DFT results

crystal	case	functional	remark	VBM depth below vacuum [eV]
Tl3Ga3Se4Te2	2D sheet	DFT-r2SCAN	doubtful	5.98